TiIrCoPt [F-43m] was studied in DFT (PBEsol), where its lowest zone-center optical phonon frequency (negative if imaginary) equals 75.75 cm^-1.
Sr6N2BiAs [Fm-3m] was studied in PET-OMAD-S+D3(BJ) (machine-learned potential), where its lowest zone-center optical phonon frequency (negative if imaginary) equals -39.63 cm^-1.
Within PET-OMat-S (machine-learned potential), ZnPtBi2O8 [P2/m] is found to have a lowest zone-center optical phonon frequency (negative if imaginary) of 52.40 cm^-1.
Y2Ru3Ag [R-3m] was studied in PET-OMat-S (machine-learned potential), where its lowest zone-center optical phonon frequency (negative if imaginary) equals 69.99 cm^-1.
BaAgAsS4 [I-4] was studied in SevenNet-0 (machine-learned potential), where its lowest zone-center optical phonon frequency (negative if imaginary) equals 14.81 cm^-1.
TaPd5Si [P4/mmm] was studied in DFT (PBEsol), where its lowest zone-center optical phonon frequency (negative if imaginary) equals 106.7 cm^-1.
YSc2Sn4 [Immm] was studied in DFT (r2SCAN), where its lowest zone-center optical phonon frequency (negative if imaginary) equals 19.32 cm^-1.
Within MACE-MPA-0 (machine-learned potential), RhCu2Al4 [Cmmm] is found to have a lowest zone-center optical phonon frequency (negative if imaginary) of 84.27 cm^-1.
Within DFT (LDA), MoRuCoAl [Pmmm] is found to have a lowest zone-center optical phonon frequency (negative if imaginary) of 105.8 cm^-1.
Ti2CoPt2Si4 [P-3m1] was studied in hybrid DFT (HSE06), where its lowest zone-center optical phonon frequency (negative if imaginary) equals 60.16 cm^-1.
LiH3NCl [P21] was studied in MACE-MPA-0+D3(BJ) (machine-learned potential), where its lowest zone-center optical phonon frequency (negative if imaginary) equals 36.94 cm^-1.
CoPt3 [I4/mmm] was studied in PET-OMat-S (machine-learned potential), where its lowest zone-center optical phonon frequency (negative if imaginary) equals 95.93 cm^-1.
C3H12GaN [R3m] was studied in r²SCAN+D3(BJ) (remark: doubtful: two programs disagree under rVV10), where its lowest zone-center optical phonon frequency (negative if imaginary) equals -39.35 cm^-1.
Within r²SCAN+D3(BJ), SiHBr3 [P63] is found to have a lowest zone-center optical phonon frequency (negative if imaginary) of 31.95 cm^-1.
Within PET-MAD-S 1.6 (machine-learned potential), PbLiSeF [P4/nmm] is found to have a lowest zone-center optical phonon frequency (negative if imaginary) of 27.70 cm^-1.
Y2Pd3ZnSi4 [P-4m2] was studied in hybrid DFT (HSE06), where its lowest zone-center optical phonon frequency (negative if imaginary) equals 79.58 cm^-1.